Calculations on monoclinic InGaLu2O6 [C2/m, No. 12] with MACE-MPA-0 (machine-learned potential) yield a transverse wave speed cT in a polycrystalline solid of 2.764 km s⁻¹ and a Debye temperature from elastic constants of 408.5 K.
Calculations on monoclinic Sr4Zn2As2BiSb [Cm, No. 8] with PBEsol yield a transverse wave speed cT in a polycrystalline solid of 2.161 km s⁻¹ and a Debye temperature from elastic constants of 230.2 K.
With PET-OMat-S (machine-learned potential), we obtain for orthorhombic TiWCo4Ru2Al4 [Pmm2, No. 25] a transverse wave speed cT in a polycrystalline solid of 3.196 km s⁻¹ and a Debye temperature from elastic constants of 453.7 K.
With r²SCAN, we obtain for tetragonal BeZnSnGeP4 [I-4, No. 82] a transverse wave speed cT in a polycrystalline solid of 3.663 km s⁻¹ and a Debye temperature from elastic constants of 445.2 K.
Calculations on AlGa3Se4TeS [Pm] with PET-OMat-S+D3(BJ) (machine-learned potential) yield a transverse wave speed cT in a polycrystalline solid of 2.084 km s⁻¹ and a Debye temperature from elastic constants of 227.7 K.
Calculations on monoclinic Cu2In2SeS3 [C2, No. 5] with PET-OMat-S (machine-learned potential) yield a transverse wave speed cT in a polycrystalline solid of 2.206 km s⁻¹ and a Debye temperature from elastic constants of 260.5 K.
Calculations on Ti6Co7 [R-3m] with PBEsol yield a transverse wave speed cT in a polycrystalline solid of 3.421 km s⁻¹ and a Debye temperature from elastic constants of 491.3 K.
With HSE06, we obtain for orthorhombic ScPt2Ge [Cmcm, No. 63] a transverse wave speed cT in a polycrystalline solid of 2.399 km s⁻¹ and a Debye temperature from elastic constants of 313.7 K.